We ran harmonic transition-state theory on optB88-vdW//rev-vdW-DF2 on the reaction C2H2* → 2 CH* on Si-terminated TaSi2(10-12) (remark: the same calculation in rev-vdW-DF2 missed its lab check on barriers) and found that its log₁₀ of the forward rate constant kf (s⁻¹) at 200 °C is 5.1, its log₁₀ of the forward rate constant kf (s⁻¹) at 300 °C is 6.6, its log₁₀ of the forward rate constant kf (s⁻¹) at 400 °C is 7.6, its 300 °C reverse rate constant per site at unit coverages, log10(k/s⁻¹) is 1.9 and its log10 of the reaction probability per incident gas molecule at 300 °C is 0.0. When the step in which adsorbed MoO2Cl2 and adsorbed SiCl3 react to give adsorbed MoO2Cl and adsorbed SiCl4 on Si-terminated tetragonal MoSi2(112) is calculated with harmonic transition-state theory on RPBE//rev-vdW-DF2 (remark: further bonds break past the saddle), the log10 of the forward rate constant in site⁻¹ s⁻¹ at 200 °C and unit coverages is -9.8, the log10 of the forward rate constant in site⁻¹ s⁻¹ at 300 °C and unit coverages is -6.0 and the log10 of the forward rate constant in site⁻¹ s⁻¹ at 400 °C and unit coverages is -3.3.